Compound & Symmetry & System & Theory & Remark & Result \\
\hline
single Ru atom on freestanding pristine monolayer 1H-NbS$_{2}$ & - & - & rev-vdW-DF2 & the same calculation in r2SCAN+rVV10 missed its lab check & binding energy (at its deepest site, against the free atom, positive if bound) 6.45 eV; energy relative to the free atom (at the transition state for passing through) -3.62 eV; energy relative to bulk Ru (at its deepest site) 0.71 eV; energy relative to bulk Ru (at the transition state for passing through) 3.54 eV \\
single Sn atom on free-standing monolayer 1H-MoSe$_{2}$ with a single Mo vacancy & - & - & HSE06+rVV10 on r²SCAN+rVV10 geometries & the same calculation in r2SCAN+rVV10 missed its lab check & binding energy (at its deepest site, against the free atom, positive if bound) 5.99 eV; energy relative to the free atom (at the transition state for passing through) -3.72 eV; energy relative to an adatom on the pristine sheet (at its deepest site) -4.87 eV; energy relative to an adatom on the pristine sheet (at the transition state for passing through) -2.61 eV \\
one Ir atom on a substrate-free 1H-NbS$_{2}$ single layer with an isolated S vacancy in the upper atomic plane of S & - & - & rev-vdW-DF2 & the same calculation in r2SCAN+rVV10 missed its lab check & binding energy (at its deepest site, against the free atom, positive if bound) 6.56 eV; energy relative to the free atom (at the transition state for passing through) -4.74 eV; energy relative to bulk Ir (at its deepest site) 1.15 eV; energy relative to bulk Ir (at the transition state for passing through) 2.97 eV; energy relative to an adatom on the pristine sheet (at its deepest site) -0.64 eV; energy relative to an adatom on the pristine sheet (at the transition state for passing through) 1.18 eV \\
one Hf atom on free-standing monolayer h-BN with a single B vacancy & - & - & RPBE on r²SCAN+rVV10 geometries & the same calculation in r2SCAN+rVV10 missed its lab check & binding energy (at its deepest site, against the free atom, positive if bound) 11.73 eV; energy relative to the free atom (at the transition state for passing through) -9.67 eV; energy relative to an adatom on the pristine sheet (at its deepest site) -11.61 eV; energy relative to an adatom on the pristine sheet (at the transition state for passing through) -9.55 eV \\
one Pb atom on free-standing monolayer h-BN with a single B vacancy whose 3 rim atoms are replaced by O & - & - & RPBE on r²SCAN+rVV10 geometries & the same calculation in r2SCAN+rVV10 missed its lab check & binding energy (at its deepest site, against the free atom, positive if bound) 0.02 eV; energy relative to the free atom (at the transition state for passing through) 5.43 eV; energy relative to an adatom on the pristine sheet (at its deepest site) -0.01 eV; energy relative to an adatom on the pristine sheet (at the transition state for passing through) 5.45 eV \\
Cu & Fm-3m & Ru-P pair (Ru on Cu's site and P on Cu's site), 108-site supercell, 2.33 Å apart, on lattice sites 2.53 Å apart, sharing 4 host neighbours & RPBE on rescaled r²SCAN geometries & the same calculation in r2SCAN missed its lab check on indium's pairs in Cu and Ag & binding energy (positive if they attract) 0.379 eV \\
Al & Fm-3m & complex of substitutional Cu_Al with off-centre F_Al, separated by 4.26 Å, their lattice sites by 2.82 Å, no host atom adjacent to both, 3 Al around F, 108-site supercell & PBEsol on rescaled r²SCAN geometries & the same calculation in r2SCAN missed its lab check on indium's pairs in Cu and Ag; takes r2SCAN's k-mesh correction, which is too large for this functional; may include binding to the vacancy beside F; may not be converged with the k-mesh & binding energy (positive if they attract) 0.041 eV \\
one Ga atom on free-standing pristine graphene & - & - & rev-vdW-DF2 on r²SCAN+rVV10 geometries & the same calculation in r2SCAN+rVV10 missed its lab check; may not be converged & binding energy (at its deepest site, against the free atom, positive if bound) 1.02 eV; energy relative to the free atom (at the transition state for passing through) 8.76 eV \\
lone Li atom on a free-standing graphene sheet with a 555777-type double vacancy & - & - & RPBE on r²SCAN+rVV10 geometries & the same calculation in r2SCAN+rVV10 missed its lab check & binding energy (at its deepest site, against the free atom, positive if bound) 2.22 eV; energy relative to the free atom (at the transition state for passing through) 0.74 eV; energy relative to an adatom on the pristine sheet (at its deepest site) -1.19 eV; energy relative to an adatom on the pristine sheet (at the transition state for passing through) 1.77 eV \\
one Cs atom on free-standing monolayer 1H-MoS2 with two neighbouring S vacancies in the upper face & - & - & r²SCAN+rVV10 & this method missed its lab check & binding energy (at its deepest site, against the free atom, positive if bound) 3.31 eV; energy relative to the free atom (at the transition state for passing through) 8.53 eV; energy relative to bulk Cs (at its deepest site) -2.54 eV; energy relative to bulk Cs (at the transition state for passing through) 9.30 eV; energy relative to an adatom on the pristine sheet (at its deepest site) -1.13 eV; energy relative to an adatom on the pristine sheet (at the transition state for passing through) 10.70 eV \\
isolated Cd atom on a suspended pristine InSe monolayer & - & - & RPBE on r²SCAN+rVV10 geometries & the same calculation in r2SCAN+rVV10 missed its lab check & binding energy (at its deepest site, against the free atom, positive if bound) -0.18 eV; energy relative to the free atom (at the transition state for passing through) 2.00 eV \\
Na adatom on freestanding h-BN monolayer with a B vacancy, biaxially stretched by 4% & - & - & rev-vdW-DF2 on r²SCAN+rVV10 geometries & the same calculation in r2SCAN+rVV10 missed its lab check & binding energy (at its deepest site, against the free atom, positive if bound) 4.12 eV; energy relative to the free atom (at the transition state for passing through) -1.82 eV; energy relative to an adatom on the pristine sheet (at its deepest site) -3.96 eV; energy relative to an adatom on the pristine sheet (at the transition state for passing through) -1.67 eV \\
one Ru adatom on free-standing monolayer h-BN with a four-atom hole (one N and its three neighbours) whose 6 rim atoms are replaced by O & - & - & RPBE on r²SCAN+rVV10 geometries & the same calculation in r2SCAN+rVV10 missed its lab check & binding energy (at its deepest site, against the free atom, positive if bound) 0.24 eV; energy relative to an adatom on the pristine sheet (at its deepest site) 0.10 eV \\
Ag/1T-SnS$_{2}$ monolayer with one upper-face S monovacancy (one Ag atom, no substrate) & - & - & HSE06+rVV10 on r²SCAN+rVV10 geometries & the same calculation in r2SCAN+rVV10 missed its lab check & binding energy (at its deepest site, against the free atom, positive if bound) 2.02 eV; energy relative to the free atom (at the transition state for passing through) -0.73 eV; energy relative to an adatom on the pristine sheet (at its deepest site) -0.49 eV; energy relative to an adatom on the pristine sheet (at the transition state for passing through) 0.80 eV \\
single In atom on unsupported 1H-phase MoTe$_{2}$ monolayer with one substitutional O at an upper-face Te site & - & - & RPBE on r²SCAN+rVV10 geometries & the same calculation in r2SCAN+rVV10 missed its lab check & binding energy (at its deepest site, against the free atom, positive if bound) 1.08 eV; energy relative to the free atom (at the transition state for passing through) 2.32 eV; energy relative to an adatom on the pristine sheet (at its deepest site) -0.48 eV; energy relative to an adatom on the pristine sheet (at the transition state for passing through) 2.92 eV \\
lone Pd atom on a free-standing graphene sheet with a 555777-type double vacancy & - & - & RPBE on r²SCAN+rVV10 geometries & the same calculation in r2SCAN+rVV10 missed its lab check & binding energy (at its deepest site, against the free atom, positive if bound) 1.32 eV; energy relative to the free atom (at the transition state for passing through) 3.82 eV; energy relative to an adatom on the pristine sheet (at its deepest site) -0.67 eV; energy relative to an adatom on the pristine sheet (at the transition state for passing through) 4.47 eV \\
one Co atom on a substrate-free 1H-WS$_{2}$ single layer with an isolated S vacancy in the upper atomic plane of S & - & - & r²SCAN+rVV10 & this method missed its lab check & binding energy (at its deepest site, against the free atom, positive if bound) 3.69 eV; energy relative to the free atom (at the transition state for passing through) 0.46 eV; energy relative to bulk Co (at its deepest site) 1.20 eV; energy relative to bulk Co (at the transition state for passing through) 5.36 eV; energy relative to an adatom on the pristine sheet (at its deepest site) -1.55 eV; energy relative to an adatom on the pristine sheet (at the transition state for passing through) 2.61 eV \\
single Ni atom on freestanding pristine monolayer SnS$_{2}$ in the 1T phase & - & - & r²SCAN+rVV10 & this method missed its lab check & binding energy (at its deepest site, against the free atom, positive if bound) 4.37 eV; energy relative to the free atom (at the transition state for passing through) -2.17 eV; energy relative to bulk Ni (at its deepest site) 0.48 eV; energy relative to bulk Ni (at the transition state for passing through) 2.68 eV \\
one Ti atom on free-standing monolayer 1H-WSe2 with one Se vacancy in the upper face & - & - & HSE06+rVV10 on r²SCAN+rVV10 geometries & the same calculation in r2SCAN+rVV10 missed its lab check & binding energy (at its deepest site, against the free atom, positive if bound) 4.85 eV; energy relative to the free atom (at the transition state for passing through) -1.07 eV; energy relative to an adatom on the pristine sheet (at its deepest site) -3.49 eV; energy relative to an adatom on the pristine sheet (at the transition state for passing through) 0.29 eV \\
one Si atom on free-standing graphene with a single C vacancy & - & - & RPBE-D3(0) on r²SCAN+rVV10 geometries & barely checked against measurements & binding energy (at its deepest site, against the free atom, positive if bound) 7.97 eV \\
one Rh atom on free-standing monolayer 1T-HfS2 with two S vacancies, one in each face and as close as they can be & - & - & rev-vdW-DF2 on r²SCAN+rVV10 geometries & the same calculation in r2SCAN+rVV10 missed its lab check & binding energy (at its deepest site, against the free atom, positive if bound) 6.88 eV; energy relative to the free atom (at the transition state for passing through) -5.39 eV; energy relative to an adatom on the pristine sheet (at its deepest site) -2.24 eV; energy relative to an adatom on the pristine sheet (at the transition state for passing through) -0.75 eV \\
one Ga atom on free-standing monolayer 1H-MoS2 with Nb in place of one Mo & - & - & HSE06+rVV10 on r²SCAN+rVV10 geometries & the same calculation in r2SCAN+rVV10 missed its lab check & binding energy (at its deepest site, against the free atom, positive if bound) 3.53 eV; energy relative to the free atom (at the transition state for passing through) 2.40 eV; energy relative to an adatom on the pristine sheet (at its deepest site) -2.02 eV; energy relative to an adatom on the pristine sheet (at the transition state for passing through) 3.91 eV \\
single Cu atom on freestanding monolayer 1H-MoSe$_{2}$ with one Mo and three adjacent Se atoms removed from the upper face & - & - & r²SCAN+rVV10 & this method missed its lab check & binding energy (at its deepest site, against the free atom, positive if bound) 4.09 eV; energy relative to the free atom (at the transition state for passing through) -4.00 eV; energy relative to bulk Cu (at its deepest site) 0.05 eV; energy relative to bulk Cu (at the transition state for passing through) 0.13 eV; energy relative to an adatom on the pristine sheet (at its deepest site) -2.47 eV; energy relative to an adatom on the pristine sheet (at the transition state for passing through) -2.38 eV \\
single In atom on freestanding 1H-MoS$_{2}$ monolayer with an S divacancy formed by removing the top and bottom S atoms of one column & - & - & rev-vdW-DF2 on r²SCAN+rVV10 geometries & the same calculation in r2SCAN+rVV10 missed its lab check & binding energy (at its deepest site, against the free atom, positive if bound) 2.40 eV; energy relative to the free atom (at the transition state for passing through) 2.07 eV; energy relative to an adatom on the pristine sheet (at its deepest site) -1.13 eV; energy relative to an adatom on the pristine sheet (at the transition state for passing through) 3.34 eV \\